Simulation summary

Ce substituting for Ta (CeTa) (3-fold site) in TaN (tantalum mononitride) (P-62m) (1 in 18) was studied in PBEsol, where its ΔE_sub equals 1.20 eV.
HgZn4STe4 (Imm2) was studied in HSE06, where its calculated minimum direct energy gap equals 1.489 eV.
A (100) slab of PbSnO3 (lead metastannate) (C2/m) (6.3 Å film) was studied in LDA (remark: doubtful: it includes the strain energy of another functional's geometry), where its surface energy equals 0.41 J/m².
Within r2SCAN, a (110) slab of Sc8FeCu2 (C2/m) (8.9 Å film) is found to have an electronic density of states near the Fermi level (within about 0.2 eV) of 1.051 states/eV per atom.
Ru substituting for Fe (RuFe) in La2FeAlO6 (I4/m) (1 in 4) was studied in r2SCAN+rVV10 (remark: not the ground state), where its net μ_spin per cell equals 16 μB and its largest local magnetic moment (spin contribution) equals 4.017 μB.
Within PBEsol, Zr5TaZn4 (P4/mmm) is found to have a formation enthalpy of -0.21 eV per atom.
Within r2SCAN, ScAl2 (P6/mmm) is found to have an electronic density of states near the Fermi level (within about 0.2 eV) of 0.360 states/eV per atom and an average band velocity magnitude at EF of 5.872 10⁵ m/s.
Si substituting for Sn (SiSn) in chalcopyrite-type zinc tin phosphide (1 in 8) was studied in r2SCAN, where its lattice parameter a equals 5.617 Å, its unit-cell parameter c equals 11.20 Å, its mean dopant–neighbour distance over the 4 closest atoms equals 2.290 Å and its change in cell volume per atom equals -2.147 %.
TaRh2Ga (P4/mmm) was studied in HISS+SOC, where its calculated VBM–CBM gap equals 0.00 eV.
Ca3PClIBr (Pmmm) was studied in WC, where its Voigt–Reuss–Hill shear modulus equals 24.46 GPa, its Young's modulus (Voigt–Reuss–Hill average) equals 60.57 GPa, its Poisson's ratio νH in the Hill approximation equals 0.238, its polycrystalline P-wave velocity equals 4.687 km/s, its polycrystalline shear wave velocity equals 2.747 km/s and its θD from the mean sound velocity equals 295.8 K.
Sr2ZnPAs (Cmc21) was studied in r2SCAN, where its V/N equals 26.3 A^3/atom.
Within LDA, Sb substituting for Se in Zn4S3Se (P63mc) (1 in 6) (remark: doubtful: it includes the strain energy of another functional's geometry) is found to have a ΔE_sub of 2.54 eV.
HfZr2TiO8 (C2/m) was studied in DD-r2SCANH, where its calculated maximum gap around the Fermi energy equals 4.725 eV and its calculated energy of the lowest unoccupied state relative to the highest occupied state equals 4.725 eV.
A (110) slab of Zr4TiC5 (I4/mmm) (9.2 Å film) was studied in LDA, where its electron work function equals 4.40 eV.
A (110) slab of W5Mo (P4/mmm) (4.5 Å film) was studied in r2SCAN, where its electron work function equals 4.61 eV.
A (110) slab of Co3CuAl4 (P4/mmm) (6.0 Å film) was studied in r2SCAN+rVV10, where its electron work function equals 4.88 eV.
A 2D sheet of InGa2TeSe2 (Cm) (1 layer) was studied in rVV10 (remark: doubtful), where its ionization potential (IP) equals 5.38 eV.
Sc4SbS3 (P6_3/mmc) was studied in LDA, where its electronic density of states near the Fermi level (within about 0.4 eV) equals 0.496 states/eV per atom.
In substituting for Si (InSi) (next to 8 Nb and 2 Si) in TaNb4Si3 (C2/c) (1 in 12) was studied in HSE06, where its ΔE_sub equals 2.98 eV.
Within r2SCAN+rVV10, Y4AgZn (P4/mmm) is found to have an electronic density of states near the Fermi level (within about 0.2 eV) of 1.282 states/eV per atom.
Within r2SCAN, a neutral Co-on-Nb antisite in Heusler NbCo2Al (Fm-3m) (32-atom cell) (remark: doubtful: the average over energy may be far from the value at the Fermi level itself, and can even change the other way) is found to have a spin polarization P close to the Fermi level of 47.97 %.
A (10-10) slab of Ti6CoS2 (P-62m) (11.6 Å film) was studied in vdW-DF-cx, where its magnetization M equals 0.11 μB/atom.
A (11-20) slab of HfNbWC3 (P3m1) (7.9 Å film) was studied in r2SCAN+D3(BJ), where its electron work function equals 3.76 eV.
Within vdW-DF2, a (100) slab of In3Al2N2P3 (Imm2) (7.5 Å film) is found to have a calculated VBM–CBM gap of 0.57 eV.
LiLuSeS (P1) was studied in PBEsol, where its static dielectric constant equals 19.0.
A 2D sheet of InRhF6 (C2/m) (1 layer) was studied in HSE06+D3, where its electron effective mass m* equals 1.13 m₀.
Mn substituting for Te (MnTe) in paratellurite (tellurium dioxide) (1 in 16) was studied in PBEsol, where its calculated maximum gap around the Fermi energy equals 1.267 eV and its calculated energy of the lowest unoccupied state relative to the highest occupied state equals 1.267 eV. In the lab, undoped TeO2 (α, P41212) shows an optical gap of 3.75 eV.
Within rVV10, TaCoTe5 (Cmcm) (remark: without LO-TO splitting) is found to have an ω_max(Γ) of 226 1/cm.
Within r2SCAN+rVV10, Fe8Ga (I4/mmm) is found to have a formation enthalpy of -0.05 eV per atom.
La4Au3Cu (Pmm2) was studied in BEEF-vdW, where its electronic density of states near the Fermi level (within about 0.4 eV) equals 0.993 states/eV per atom.
A (001) slab of BaCuSe2 (about 9 Å thick (on the ordered crystal's own axes), with S for the outermost Se) was studied in TM, where its electron work function equals 4.60 eV.
PdTl2BrCl5 (I4mm) was studied in HSE06, where its formation enthalpy equals -0.76 eV per atom.